| formula | space group | functional | atomic volume [Å³/atom] |
|---|---|---|---|
| EuRhIr | Imma | DFT (r2SCAN) | 18 |